First-principles data

With r2SCAN meta-GGA, we obtain for RuPdAlGa (Pmmm) (on the lattice of RuPdZnGa) a resistivity ρ at 300 K of 6.6 uOhm cm.
With DFT (PBEsol), we obtain for HfZrCdAg (P4mm) a resistivity ρ at 300 K of 19.7 uOhm cm.
Calculations on MgZr3 (Pmm2) with DFT (PBEsol) yield a resistivity ρ at 300 K of 110.0 uOhm cm.
Calculations on BaLiCuSi (R3m) with DFT (PBEsol) yield a resistivity ρ at 300 K of 38.2 uOhm cm.
With r2SCAN meta-GGA, we obtain for Mo2PtRh (I4/mmm) a resistivity ρ at 300 K of 15.7 uOhm cm.
Calculations on SrTiPt2Al (I-4m2) with r2SCAN meta-GGA yield a resistivity ρ at 300 K of 80.0 uOhm cm.
With r2SCAN meta-GGA, we obtain for Pt2CuAl5 (Pm) (on the lattice of Ni2CuAl5) a resistivity ρ at 300 K of 14.4 uOhm cm.
Calculations on NbRu2Al (Fm-3m) with DFT (PBEsol) (remark: doubtful) yield a resistivity ρ at 300 K of 27.8 uOhm cm.
With DFT (PBEsol), we obtain for CaNiCu (Imma) a resistivity ρ at 300 K of 13.5 uOhm cm.
With r2SCAN meta-GGA, we obtain for MgTaAu2 (I4/mmm) (on the lattice of MgTaIr2) a resistivity ρ at 300 K of 23.9 uOhm cm.
Calculations on ordered W0.125Mo0.875 (I4/mmm) with r2SCAN meta-GGA yield a resistivity ρ at 300 K of 6.4 uOhm cm.
With r2SCAN meta-GGA, we obtain for Si2CGe (P63mc) (-0.75% biaxial strain in the (0001) plane) a resistivity ρ at 300 K of 47.4 uOhm cm.
With DFT (PBEsol), we obtain for PtPd2Cu (P4/mmm) a resistivity ρ at 300 K of 6.0 uOhm cm.
Calculations on TaWGe2Si2 (C2/m) with r2SCAN meta-GGA yield a resistivity ρ at 300 K of 15.6 uOhm cm.
Calculations on BaRhCu2 (R-3m) with DFT (PBEsol) yield a resistivity ρ at 300 K of 16.6 uOhm cm.
Calculations on Ta2NbSb (P42/mmc) with r2SCAN meta-GGA yield a resistivity ρ at 300 K of 59.7 uOhm cm.